{"formula": "SnCa5S6", "sg": "P-3m1, trigonal", "xc": "HSE06+D3", "theoretical smallest direct band-gap energy Eg,dir [eV]": 2.57, "theoretical band gap in the presence of spin-orbit coupling [eV]": 2.20, "calculated density [g/cm^3]": 3.16, "energy relative to the most stable decomposition products [meV per atom]": 34}
{"formula": "V2CuO5", "sg": "P-1, triclinic", "xc": "r2SCANh", "theoretical smallest direct band-gap energy Eg,dir [eV]": 1.23, "calculated density [g/cm^3]": 4.49, "energy relative to the most stable decomposition products [meV per atom]": 12}
{"formula": "La3NbO7", "sg": "Pnma", "xc": "DFT-HSE06", "theoretical smallest direct band-gap energy Eg,dir [eV]": 4.62, "theoretical band gap in the presence of spin-orbit coupling [eV]": 4.61, "calculated density [g/cm^3]": 6.21, "energy relative to the most stable decomposition products [meV per atom]": -30, "experimental value": "La3NbO7 (phase not stated): band gap = 3.9 eV (powder)"}
{"formula": "ordered GeTe0.5S1.5", "sg": "Cmm2, orthorhombic", "xc": "DFT-HSE06", "theoretical smallest direct band-gap energy Eg,dir [eV]": 0.65, "theoretical band gap in the presence of spin-orbit coupling [eV]": 0.69}